| crystal | case | method | remark | log10 of net reaction events per site per second at 150 °C, disregarding competing reactions | log10 of net reaction events per site per second at 250 °C, disregarding competing reactions | log10 of net reaction events per site per second at 350 °C, disregarding competing reactions | log10 of net reaction events per site per second at 450 °C, disregarding competing reactions |
|---|---|---|---|---|---|---|---|
| a-HfO₂ (6.7 OH/nm²) | reaction O-H* + Si3H8 → O-SiH(SiH3)2* + H2, surface cell area 1.19 nm², p = 10 Pa | transition-state theory on rev-vdW-DF2//r2SCAN+rVV10 | this method missed its lab check on sticking probabilities; one patch of a glass that a learned potential made | -6.1 | -5.3 | -4.7 | -4.3 |